First-principles data

HfSiO4 in I41/amd, Ge on Hf's site, net spin 1 μB at charge -1 and 0 μB at charge -2 by hybrid DFT (HSE06) (remark: one charge is never the lowest (negative U); such values missed their lab check) => relaxation energy in charge state -1, from the equilibrium geometry of charge state -2 1.27 eV, Huang–Rhys factor for lattice relaxation after the charge-state change -2 → -1, evaluated in charge state -1 32, ħΩ (charge -1, -1/-2 configuration coordinate) 33 meV, relaxation energy in charge state -2, from the equilibrium geometry of charge state -1 1.52 eV, Huang–Rhys factor for lattice relaxation after the charge-state change -1 → -2, evaluated in charge state -2 44, ħΩ (charge -2, -1/-2 configuration coordinate) 30 meV
amorphous In-Ga oxide (In:Ga = 2:1), O atom (bonded to 4 In; 3.11 Å from the defect) at an O vacancy holding one H (charge -1; as H on metal; the missing O was bonded to 1 In and 2 Ga; nearest metals In at 1.7 Å, Ga at 1.9 Å, Ga at 2.4 Å, In at 3.2 Å and Ga at 3.4 Å) by DFT (r2SCAN) (remark: not checked against measurements; a learned potential made the glass; it may ionize in a larger cell; metals trap two of the electrons, and in HSE06 such forms are almost never as stable as charge +1; without the cell's charged background, about 0.2 eV higher per unit of positive charge; with the core hole its sign may differ) => initial-state O 1s core-level binding energy shift relative to the O average in the defect-free film 0.22 eV, change in the atom's initial-state O 1s binding energy on introducing the defect -0.18 eV
gas-phase conversion of B(CH3)3 to B(CH3)2(SCH3) via protonolysis by CH3SH with release of CH4 by CCSD(T)//ωB97X-D3(BJ) => enthalpy of reaction at 298 K -91.8 kJ mol⁻¹
a-In–Ga–Zn–O with cation ratio In:Ga:Zn = 3:1:1, O atom (bonded to 4 In; 3.17 Å from the defect) at an O vacancy (charge +2; the missing O was bonded to 2 In and 1 Ga; nearest metals Ga at 2.1 Å, In at 2.2 Å, In at 2.3 Å, In at 3.2 Å and Zn at 3.3 Å) by DFT (r2SCAN) (remark: such values missed their lab check; a learned potential made the glass; includes a lasting rearrangement of the glass) => ¹⁷O C_Q 1.51 MHz, η_Q 0.80
Si(111), with one H on each top Si atom, S atom (bonded to 2 Si of the surface) of adsorbed atomic S, coverage 0.87 per nm² by HSE06 ΔSCF on r2SCAN+rVV10 geometries (remark: its lab check passed, but had no case like this; at best metastable, as a reacted form is lower; a bond of the surface opens) => S 2p3/2 core ionization energy (relative to the vacuum level of the surface with no adsorbate, calibrated using one experimental peak) 166.26 eV
ordered Mg0.5Zn0.5O in Pmc2_1, No. 26, Ag_{i} center, ordered alloy by DFT (r2SCAN) => net atomic charge of Ag from Bader analysis, defect charge state +2 0.77 e, net atomic charge of Ag from Bader analysis, defect charge state +1 0.45 e
hydroxyl-covered monoclinic HfO2(-111) with OH densities of 2.3 nm⁻² (terminal) and 2.3 nm⁻² (bridging), surface O atom (bonded to 3 Hf, and to Zr of the adsorbate; 1.2 Å below the adsorbate-free surface's top heavy atom) beside the adsorbed product of the step O-Zr(NMe2)3* + H2O → O-Zr(NMe2)2(OH)* + HNMe2 (earlier: Zr(NMe2)4 binds at O-H and loses NMe2 as HNMe2), surface coverage 0.76 nm⁻² by PBEsol ΔSCF on r2SCAN+rVV10 geometries (remark: its lab check passed, but had no case like this; the product may have lower forms) => O 1s core ionization energy (relative to the vacuum level of the surface with no adsorbate, calibrated using one experimental peak) 535.34 eV, O 1s BE shift from the substrate signal -0.01 eV
homogeneous gas reaction BBr3 + GeH2 → BBr2GeH2Br (bond insertion) by ωB97M-V//ωB97X-D3(BJ) => enthalpy of reaction at 298 K -162.3 kJ mol⁻¹, reaction Gibbs energy Δ_rG at 100 °C and 1 bar -107.8 kJ mol⁻¹, reaction Gibbs energy Δ_rG at 200 °C and 1 bar -92.4 kJ mol⁻¹, reaction Gibbs energy Δ_rG at 300 °C and 1 bar -77.1 kJ mol⁻¹, reaction Gibbs energy Δ_rG at 400 °C and 1 bar -61.8 kJ mol⁻¹
surface reaction SiH2Cl2(ads) → SiH2Cl(ads) + Cl(ads) on Co/Si-terminated CoSi(100) initially covered with CH2CHCH2 at 3.4 per nm², in-plane cell area 1.17 nm² by r2SCAN+rVV10//rev-vdW-DF2 (remark: not checked against measurements; the layer rearranges into a higher form than its reference, and a lower one may exist; an adsorbed state may be short-lived; it may split as it lands; the slab's lower magnetic state isn't used) => reaction energy at infinite separation of the adsorbed species -0.56 eV
the reaction Cu(dmap)2* → Cu(CH3N(CH3)CH2CH(CH2)O)(dmap)* + H* on Al-terminated θ-CuAl2(001) precovered with 21.9 Cu per nm², 1.83 nm² cell, dmap: 1-dimethylamino-2-propoxide by harmonic transition-state theory on rev-vdW-DF2 (remark: this method missed its lab check on clean surfaces' barriers; the surface itself rearranges; a bond is so stretched that an adsorbate may be little more than its pieces; the layer has a lower arrangement that the search missed; the layer is metastable; may be too fast, as any rise to the separated fragments isn't counted) => log10 of the rate constant of the forward reaction in s⁻¹ at 200 °C -4.5, log10 of the rate constant of the forward reaction in s⁻¹ at 300 °C -1.5, log10 of the rate constant of the forward reaction in s⁻¹ at 400 °C 0.6
clean (110)-oriented AlSb surface, reaction In(CH3)3(g) → In(CH3)2* + CH3* (dissociative adsorption; In(CH3)2 goes to the Sb atom and CH3 to the Al atom) at two bonded surface atoms (bare Al and bare Sb), A = 1.61 nm² per surface cell by RPBE//r2SCAN+rVV10 (remark: not checked against measurements) => reaction energy relative to the separated reactants -0.74 eV
amorphous Nb2O5, reaction Nb-O + H2S → Nb-SH + H-O of one molecule with one Nb-O bond, at one 2.01 Å bond picked as typical, with the attacked Nb bonded to 5 O, and the leaving O to 2 Nb at an angle of 141° to the bond by rev-vdW-DF2 on r2SCAN+rVV10 geometries (remark: the same calculation in r2SCAN+rVV10 missed its lab check on reaction energies; a learned potential made the glass; the search is unsure in glasses with a metal; the attacked bond doesn't fully break) => reaction energy relative to the gas-phase molecule and the pristine glass (negative = exothermic) 0.91 eV
Cl-covered Ge(111), reaction GeCl2(g) + Cl* → GeCl3* (insertion in a surface bond) at a surface Ge atom, 1.25 nm² cell by HSE06-D3(BJ)//r2SCAN+rVV10 (remark: not checked against measurements) => transition-state energy relative to the adsorbed state 0.97 eV, energy of the transition state above the separated reactants 0.57 eV, reverse activation energy 0.95 eV, max(E_j − E_i) over all states i and later states j of the reaction path 0.97 eV
anatase TiO2 in I4_1/amd, No. 141, Ti-site vanadium, spin state with total moment 1 μB for defect charge +2 and 0 μB for defect charge +1 by hybrid DFT (HSE06) (remark: the same atoms are lower as another defect; from an extrapolated curve; such values missed their lab check) => relaxation energy in charge state +2, from the equilibrium geometry of charge state +1 1.17 eV, Huang–Rhys factor for lattice relaxation after the charge-state change +1 → +2, evaluated in charge state +2 27
alpha-Al2O3 in R-3c, Ge on Al's site next to Zn on Al's site, charge -1, spin 1/2, about C3 symmetry, nucleus: Al with 6 O at 1.83 to 1.99 Å, 2.82 Å from the atom with the most spin, mean of 3 alike by DD-PBE0 on HSE06 geometries (remark: this charge is never the stable one; the isotropic part lacks core polarization) => isotropic hyperfine parameter a for ²⁷Al -4.45 MHz, b(²⁷Al) = (A_∥ − A_iso)/2 0.50 MHz
Ga dangling bond back-bonded to three N atoms near the interface of SiO2 on the polar faces of GaN, 0.7 Å into the GaN from interface 1, the Ga face, (0001), of GaN against SiO2, total charge 0, reaction: among the atoms of Ga-H + H2O, a step that breaks Ga-H and O-H and forms Ga-O, Ga-H and H-H by RPBE (remark: one path at one site in one model; a more direct path may be much lower; not checked against measurements) => E_a (forward) 0.96 eV, reverse activation energy 0.05 eV